compound & space group & system & experiment & theory & result \\
\hline
HfZrN$_2$ & I4$_1$/amd & (001) face, 6.8-Å-thick slab & - & r2SCAN & DOS near E$_F$ (about ±0.2 eV) 0.349 states/eV per atom \\
Mg$_2$ZnO$_3$ & - & film, in (10$\bar{1}$0) orientation,, thickness ≈ 10 Å, indexed as {211} in the underlying cubic cell, Ca substituted for the outermost Mg & - & PBEsol & ionization energy 2.9 eV \\
alpha-cristobalite SiO2 & P41212 & (001) surface, 8.8 Å film & SiO2 (phase not stated): electron affinity = 0.9 eV & PBE+D3 & electron affinity (EA) 3.8 eV \\
GaAl$_4$Sb$_5$ & R3m & (11$\bar{2}$0) face, 6.6-Å-thick slab & - & PET-MAD-S 1.6+D3(BJ) (machine-learned potential) & surface energy γ 0.8 J/m² \\